Simulation summary

[LAK on r2SCAN geometries] a-InGaZnO4 (cooling rate 270 K/ps), O atom (bonded to 3 In and 1 Zn; 3.61 Å from the defect) at interstitial H (charge +1; as a hydroxyl; nearest metals Zn at 2.5 Å, Ga at 2.6 Å, In at 2.6 Å, Zn at 2.9 Å and In at 3.1 Å) (remark: such values missed their lab check; a learned potential made the glass): nuclear quadrupole coupling constant C_Q of ¹⁷O = 1.51 MHz
[DFT (r2SCAN)] amorphous indium gallium zinc oxide with an atomic ratio of In:Ga:Zn = 10:1:1, O atom (bonded to 2 In and 1 Ga; to 3 In and 1 Ga without the defect; 3.79 Å from the defect) at interstitial H (charge +1; as a hydroxyl; nearest metals In at 2.5 Å, In at 2.6 Å, In at 2.8 Å, In at 2.9 Å and In at 2.9 Å) (remark: such values missed their lab check; a learned potential made the glass; the structure isn't a minimum in HSE06; includes a lasting rearrangement of the glass): nuclear quadrupole coupling constant C_Q of ¹⁷O = 4.53 MHz, electric field gradient asymmetry parameter = 0.44
[DFT (r2SCAN)] amorphous In-Zn oxide (In:Zn = 2:1), O atom (bonded to 4 In at 2.16 to 2.32 Å), defect-free, quenched sample 1 (remark: such values missed their lab check; a learned potential made the glass): nuclear quadrupole coupling constant C_Q of ¹⁷O = -1.96 MHz, electric field gradient asymmetry parameter = 0.83
[r2SCAN with semicore states] amorphous indium gallium zinc oxide with an atomic ratio of In:Ga:Zn = 1:1:4, O atom (bonded to 1 In, 1 Ga and 1 Zn at 1.83 to 2.06 Å), defect-free, quenched sample 3 (remark: such values missed their lab check; a learned potential made the glass): nuclear quadrupole coupling constant C_Q of ¹⁷O = -4.32 MHz
[HSE06 on r2SCAN geometries] amorphous In-Ga oxide (In:Ga = 1:5), O atom (bonded to 2 In and 2 Ga at 1.94 to 2.41 Å), defect-free, quenched sample 1 (remark: such values missed their lab check; a learned potential made the glass): nuclear quadrupole coupling constant C_Q of ¹⁷O = -1.64 MHz
[LAK on r2SCAN geometries] a-GaZnO (Ga:Zn = 2:1), O atom (bonded to 3 Ga; 3.19 Å from the defect) at interstitial H (charge -1; as a hydroxyl; nearest metals Ga at 2.5 Å, Ga at 2.5 Å, Zn at 2.9 Å, Ga at 3.0 Å and Ga at 3.2 Å) (remark: such values missed their lab check; a learned potential made the glass; metals trap two of the electrons, and in HSE06 such forms are almost never as stable as charge +1; includes a lasting rearrangement of the glass): nuclear quadrupole coupling constant C_Q of ¹⁷O = 4.94 MHz
[HSE06 on r2SCAN geometries] Ga2O3 in the amorphous state, O atom (neighbours Ga at 1.81 Å (which has 3 O), Ga at 1.89 Å (4 O), Ga at 1.97 Å (6 O); 2.83 Å from the defect) at an O vacancy (charge 0; the missing O was bonded to 3 Ga; nearest metals Ga at 1.3 Å, Ga at 1.8 Å, Ga at 1.9 Å, Ga at 3.2 Å and Ga at 3.4 Å) (remark: such values missed their lab check; a learned potential made the glass; includes a lasting rearrangement of the glass): nuclear quadrupole coupling constant C_Q of ¹⁷O = 4.86 MHz, electric field gradient asymmetry parameter = 0.36
[DFT (r2SCAN)] amorphous indium gallium zinc oxide with an atomic ratio of In:Ga:Zn = 2:1:1, O atom (bonded to 3 In and 1 Ga; 3.57 Å from the defect) at interstitial H (charge +1; as a hydroxyl; nearest metals Ga at 2.4 Å, In at 2.7 Å, In at 2.8 Å, Ga at 2.9 Å and Zn at 3.0 Å) (remark: such values missed their lab check; a learned potential made the glass): nuclear quadrupole coupling constant C_Q of ¹⁷O = 3.94 MHz, electric field gradient asymmetry parameter = 0.20
[HSE06 on r2SCAN geometries] amorphous indium gallium zinc oxide with an atomic ratio of In:Ga:Zn = 1:3:6, O atom (bonded to 1 In, 1 Ga and 2 Zn at 1.84 to 2.19 Å), defect-free, quenched sample 1 (remark: such values missed their lab check; a learned potential made the glass; the sign means little, as η is near 1): nuclear quadrupole coupling constant C_Q of ¹⁷O = -3.89 MHz
[DFT (r2SCAN)] a-InZnO (In:Zn = 1:3), O atom (bonded to 1 In and 3 Zn; 3.44 Å from the defect) at an O vacancy (charge +2; the missing O was bonded to 3 In and 1 Zn; nearest metals In at 2.0 Å, In at 2.2 Å, In at 2.6 Å, Zn at 2.8 Å and Zn at 2.9 Å) (remark: such values missed their lab check; a learned potential made the glass; includes a lasting rearrangement of the glass): nuclear quadrupole coupling constant C_Q of ¹⁷O = 3.66 MHz, electric field gradient asymmetry parameter = 0.55
[LAK on r2SCAN geometries] amorphous In-Ga-Zn oxide (In:Ga:Zn = 5:1:3), O atom (bonded to 1 In and 3 Zn at 1.84 to 2.21 Å), defect-free, quenched sample 1 (remark: such values missed their lab check; a learned potential made the glass): nuclear quadrupole coupling constant C_Q of ¹⁷O = -2.23 MHz
[LAK on r2SCAN geometries] amorphous indium gallium zinc oxide with an atomic ratio of In:Ga:Zn = 3:2:1, O atom (bonded to 1 In, 1 Ga and 1 Zn; 3.51 Å from the defect) at interstitial H (charge +1; as a hydroxyl; nearest metals Ga at 2.4 Å, Ga at 2.7 Å, In at 2.8 Å, Ga at 3.1 Å and Ga at 3.4 Å) (remark: such values missed their lab check; a learned potential made the glass): nuclear quadrupole coupling constant C_Q of ¹⁷O = 3.53 MHz
[LAK on r2SCAN geometries] amorphous In-Ga-Zn oxide (In:Ga:Zn = 2:1:3), O atom (bonded to 2 In and 1 Zn; 3.14 Å from the defect) at an O vacancy (charge 0; the missing O was bonded to 2 In and 1 Zn; nearest metals Zn at 1.7 Å, In at 1.9 Å, In at 2.1 Å, In at 3.3 Å and Zn at 3.5 Å) (remark: such values missed their lab check; a learned potential made the glass; it may ionize in a larger cell): nuclear quadrupole coupling constant C_Q of ¹⁷O = 4.06 MHz
[LAK on r2SCAN geometries] amorphous indium gallium zinc oxide with an atomic ratio of In:Ga:Zn = 1:2:1, O atom (bonded to 4 In; 2.58 Å from the defect) at an O vacancy (charge +2; the missing O was bonded to 2 In and 1 Ga; nearest metals Ga at 2.0 Å, In at 2.0 Å, In at 2.9 Å, In at 3.4 Å and Ga at 3.5 Å) (remark: such values missed their lab check; a learned potential made the glass; includes a lasting rearrangement of the glass; the sign means little, as η is near 1): nuclear quadrupole coupling constant C_Q of ¹⁷O = -3.26 MHz
[HSE06 on r2SCAN geometries] amorphous indium gallium zinc oxide with an atomic ratio of In:Ga:Zn = 1:3:2, O atom (bonded to 1 In and 2 Ga; to 1 In and 3 Ga without the defect; 3.60 Å from the defect) at interstitial H (charge +1; as a hydroxyl; nearest metals Zn at 2.4 Å, Ga at 2.4 Å, In at 2.7 Å, Zn at 3.1 Å and In at 3.1 Å) (remark: such values missed their lab check; a learned potential made the glass): nuclear quadrupole coupling constant C_Q of ¹⁷O = 4.38 MHz
[HSE06 on r2SCAN geometries] amorphous indium gallium zinc oxide with an atomic ratio of In:Ga:Zn = 4:2:3, O atom (bonded to 2 In and 1 Ga; 2.70 Å from the defect) at an O vacancy (charge 0; the missing O was bonded to 2 In and 1 Ga; nearest metals Ga at 1.6 Å, In at 1.8 Å, In at 1.9 Å, In at 3.1 Å and Ga at 3.3 Å) (remark: such values missed their lab check; a learned potential made the glass): nuclear quadrupole coupling constant C_Q of ¹⁷O = 4.64 MHz
[DFT (r2SCAN)] a-InGaO (In:Ga = 2:1), O atom (bonded to 3 In and 1 Ga; to 4 In without the defect; 2.70 Å from the defect) at interstitial H (charge -1; as H on metal; nearest metals In at 1.9 Å, In at 1.9 Å, In at 2.8 Å, In at 3.0 Å and In at 3.3 Å) (remark: such values missed their lab check; a learned potential made the glass; usually not the lowest form at this charge; includes a lasting rearrangement of the glass): nuclear quadrupole coupling constant C_Q of ¹⁷O = -1.80 MHz, electric field gradient asymmetry parameter = 0.83
[LAK on r2SCAN geometries] amorphous indium gallium zinc oxide with an atomic ratio of In:Ga:Zn = 2:2:1, O atom (bonded to 1 In and 2 Ga; 3.26 Å from the defect) at interstitial H (charge -1; as H on metal; nearest metals In at 1.7 Å, In at 3.1 Å, In at 3.2 Å, Ga at 3.4 Å and Ga at 3.5 Å) (remark: such values missed their lab check; a learned potential made the glass; usually not the lowest form at this charge; includes a lasting rearrangement of the glass): nuclear quadrupole coupling constant C_Q of ¹⁷O = 5.31 MHz
[DFT (r2SCAN)] amorphous In-Zn oxide (In:Zn = 1:2), O atom (bonded to 2 In and 1 Zn; 3.78 Å from the defect) at interstitial H (charge +1; as a hydroxyl; nearest metals Zn at 2.5 Å, In at 2.5 Å, In at 2.7 Å, In at 2.7 Å and In at 2.8 Å) (remark: such values missed their lab check; a learned potential made the glass): nuclear quadrupole coupling constant C_Q of ¹⁷O = 4.54 MHz, electric field gradient asymmetry parameter = 0.38
[HSE06 on r2SCAN geometries] amorphous indium gallium zinc oxide with an atomic ratio of In:Ga:Zn = 5:1:6, O atom (bonded to 2 In and 1 Ga; 3.99 Å from the defect) at an O vacancy (charge +2; the missing O was bonded to 4 In; nearest metals In at 1.7 Å, In at 2.1 Å, In at 2.3 Å, In at 2.5 Å and Zn at 3.2 Å) (remark: such values missed their lab check; a learned potential made the glass; includes a lasting rearrangement of the glass): nuclear quadrupole coupling constant C_Q of ¹⁷O = 4.03 MHz
[r2SCAN with semicore states] a-GaZnO (Ga:Zn = 5:1), O atom (bonded to 3 Ga at 1.82 to 1.95 Å) (the higher in coupling of 2 such), defect-free, quenched sample 1 (remark: such values missed their lab check; a learned potential made the glass): nuclear quadrupole coupling constant C_Q of ¹⁷O = 5.85 MHz
[LAK on r2SCAN geometries] a-InGaO (In:Ga = 3:1), O atom (bonded to 3 In and 1 Ga at 2.02 to 2.30 Å), defect-free, quenched sample 3 (remark: such values missed their lab check; a learned potential made the glass): nuclear quadrupole coupling constant C_Q of ¹⁷O = 1.76 MHz
[DFT (r2SCAN)] amorphous In-Ga-Zn oxide (In:Ga:Zn = 3:1:1), O atom (bonded to 3 In; 2.94 Å from the defect) at an O vacancy (charge +2; the missing O was bonded to 3 In; nearest metals In at 2.2 Å, In at 2.2 Å, In at 2.7 Å, In at 3.4 Å and In at 3.6 Å) (remark: such values missed their lab check; a learned potential made the glass; includes a lasting rearrangement of the glass): nuclear quadrupole coupling constant C_Q of ¹⁷O = 3.60 MHz, electric field gradient asymmetry parameter = 0.47
[LAK on r2SCAN geometries] a-InZnO (In:Zn = 5:1), O atom (bonded to 3 In; 3.49 Å from the defect) at interstitial H (charge +1; as a hydroxyl; nearest metals In at 2.5 Å, In at 2.7 Å, In at 2.8 Å, In at 2.8 Å and In at 2.9 Å) (remark: such values missed their lab check; a learned potential made the glass): nuclear quadrupole coupling constant C_Q of ¹⁷O = 4.40 MHz
[DFT (r2SCAN)] amorphous indium gallium zinc oxide with an atomic ratio of In:Ga:Zn = 3:1:2, O atom (bonded to 2 In and 2 Zn at 1.91 to 2.37 Å), defect-free, quenched sample 2 (remark: such values missed their lab check; a learned potential made the glass): nuclear quadrupole coupling constant C_Q of ¹⁷O = -2.43 MHz, electric field gradient asymmetry parameter = 0.55
[DFT (r2SCAN)] amorphous In-Ga-Zn oxide (In:Ga:Zn = 4:1:1), O atom (bonded to 2 In and 1 Ga; 2.68 Å from the defect) at an O vacancy holding one H (charge -1; as H on metal; the missing O was bonded to 1 In and 2 Ga; nearest metals Zn at 1.7 Å, In at 1.8 Å, In at 2.3 Å, In at 2.4 Å and Ga at 3.5 Å) (remark: such values missed their lab check; a learned potential made the glass; metals trap two of the electrons, and in HSE06 such forms are almost never as stable as charge +1): nuclear quadrupole coupling constant C_Q of ¹⁷O = 5.36 MHz, electric field gradient asymmetry parameter = 0.65
[HSE06 on r2SCAN geometries] In2O3 in the amorphous state, O atom (bonded to 3 In at 2.14 to 2.15 Å), defect-free, quenched sample 1 (remark: such values missed their lab check; a learned potential made the glass): nuclear quadrupole coupling constant C_Q of ¹⁷O = 4.07 MHz
[DFT (r2SCAN)] amorphous indium gallium zinc oxide with an atomic ratio of In:Ga:Zn = 2:1:2, O atom (neighbours Ga at 1.87 Å (which has 4 O), Zn at 2.07 Å (5 O), Zn at 2.10 Å (4 O), In at 2.36 Å (5 O); 3.22 Å from the defect) at an O vacancy holding two H (charge 0; as two H on metals; the missing O was bonded to 3 In and 1 Ga; nearest metals Ga at 1.9 Å, In at 2.3 Å, In at 2.6 Å, In at 2.6 Å and Ga at 3.3 Å) (remark: such values missed their lab check; a learned potential made the glass): nuclear quadrupole coupling constant C_Q of ¹⁷O = 3.42 MHz, electric field gradient asymmetry parameter = 0.54
[LAK on r2SCAN geometries] amorphous indium gallium zinc oxide with an atomic ratio of In:Ga:Zn = 1:1:2, O atom (bonded to 1 Ga and 2 Zn; 3.71 Å from the defect) at interstitial H (charge +1; as a hydroxyl; nearest metals Ga at 2.3 Å, Zn at 2.4 Å, Zn at 2.5 Å, Zn at 2.6 Å and In at 3.1 Å) (remark: such values missed their lab check; a learned potential made the glass): nuclear quadrupole coupling constant C_Q of ¹⁷O = 4.77 MHz
[HSE06 on r2SCAN geometries] amorphous In-Zn oxide (In:Zn = 1:5), O atom (bonded to 1 In and 3 Zn; 3.96 Å from the defect) at an O vacancy holding one H (charge +1; as H on metal; the missing O was bonded to 4 Zn; nearest metals Zn at 1.8 Å, Zn at 1.8 Å, Zn at 2.4 Å, Zn at 2.9 Å and Zn at 3.1 Å) (remark: such values missed their lab check; a learned potential made the glass): nuclear quadrupole coupling constant C_Q of ¹⁷O = 3.00 MHz
[DFT (r2SCAN)] a-GaZnO (Ga:Zn = 1:1), O atom (bonded to 2 Ga and 1 Zn; 2.89 Å from the defect) at an O vacancy (charge 0; the missing O was bonded to 2 Ga and 1 Zn; nearest metals Zn at 1.6 Å, Ga at 1.6 Å, Ga at 2.7 Å, Zn at 3.7 Å and Ga at 3.7 Å) (remark: such values missed their lab check; a learned potential made the glass): nuclear quadrupole coupling constant C_Q of ¹⁷O = 5.60 MHz, electric field gradient asymmetry parameter = 0.41
[HSE06 on r2SCAN geometries] amorphous In-Ga oxide (In:Ga = 1:1), O atom (bonded to 1 In and 2 Ga; 3.40 Å from the defect) at an O vacancy (charge +2; the missing O was bonded to 2 In and 1 Ga; nearest metals In at 2.2 Å, In at 2.4 Å, Ga at 2.8 Å, Ga at 3.1 Å and Ga at 3.4 Å) (remark: such values missed their lab check; a learned potential made the glass; includes a lasting rearrangement of the glass): nuclear quadrupole coupling constant C_Q of ¹⁷O = 4.05 MHz